Within r²SCAN, the Mo_Y defect in Al₅O₁₂Y₃ garnet is found to have a molybdenum Bader net charge at a total defect charge of +3 of 2.82 e, a molybdenum Bader net charge at a total defect charge of +2 of 2.57 e, a molybdenum Bader net charge at a total defect charge of +1 of 2.29 e, a molybdenum Bader net charge at a total defect charge of 0 of 1.91 e and a molybdenum Bader net charge at a total defect charge of -1 of 1.39 e.
The Mo_Ge defect in cristobalite-like GeSe₂ (I4̄2d) was studied in r2SCAN+rVV10, where its molybdenum Bader net charge at a total defect charge of +2 equals 1.32 e, its molybdenum Bader net charge at a total defect charge of +1 equals 1.28 e and its molybdenum Bader net charge at a total defect charge of -1 equals 1.10 e.